Calculated properties

Crystal & System & Theory & Calculated gap of the thin slab with its surface states (before the step) [eV] & Calculated gap of the thin slab with its surface states (after the step, with any gaseous product gone) [eV] \\
\hline
hydroxylated m-HfO2(001) surface with 7.6 nm⁻² of bridging OH & reaction O-H* + O-Si(SiCl3)Cl2* → (O)2Si(SiCl3)Cl* + HCl (later ligand exchange; following O-H* + Si2Cl6 → O-Si(SiCl3)Cl2* + HCl; the grafted Si is bonded to two O and one OH of the surface; SiCl3 = trichlorosilyl), cell area 1.06 nm² & r2SCAN+rVV10 & 3.91 & 4.45 \\